Computed values

PW91 gives C substituting for N (next to 2 Mo and 4 Nb) in NbMoN2 (Pmm2) (12.5% C) a mean density of states in a window of roughly ±0.4 eV centred on EF of 0.330 states/eV per atom.
DFT-PBEsol predicts that the point defect V_{Ga}^{0} in Ga4TbY (P6/mmm) (calculated in a cell of 24 atoms) (remark: doubtful) has a mean density of states in a window of roughly ±0.4 eV centred on EF of 1.435 states/eV per atom and a cell spin magnetic moment of 23.93 μ_B.
GFN1-xTB (tight binding) gives C2Si3 (R-3m) a mean density of states in a window of roughly ±0.4 eV centred on EF of 0.165 states/eV per atom.
DFT (LDA) predicts that VB (Fm-3m) has a mean density of states in a window of roughly ±0.4 eV centred on EF of 0.281 states/eV per atom.
r2SCAN+D3(BJ)-ATM predicts that B substituting for C (site 3 of 3) in Nb2Si3C5 (Imm2) (20% B) has a mean density of states in a window of roughly ±0.4 eV centred on EF of 0.346 states/eV per atom.
DFT-PBE predicts that SnTi3 (Pm-3m) has a mean density of states in a window of roughly ±0.4 eV centred on EF of 1.461 states/eV per atom.
DFT-PBEsol predicts that a neutral Pt vacancy in PtPdSi (I-4m2) (24-atom cell) has a mean density of states in a window of roughly ±0.4 eV centred on EF of 0.402 states/eV per atom.
DFT-PBE predicts that Y substituting for Ba in BaTi2As2O (P4/mmm) (1 in 4) has a mean density of states in a window of roughly ±0.4 eV centred on EF of 0.634 states/eV per atom.
DFT-PBE predicts that CN4Nb4Ta (P-6m2) has a mean density of states in a window of roughly ±0.4 eV centred on EF of 0.292 states/eV per atom.
PBE+SOC gives CNb2Sn MAX phase (P6_3/mmc) a mean density of states in a window of roughly ±0.4 eV centred on EF of 0.488 states/eV per atom.
DFT-r2SCAN gives ZrCuSi2 (P4/nmm) (remark: doubtful) a mean density of states in a window of roughly ±0.4 eV centred on EF of 0.337 states/eV per atom.
PBE+rVV10L gives BiTaNbGe2Sb (Imm2) a mean density of states in a window of roughly ±0.4 eV centred on EF of 0.305 states/eV per atom.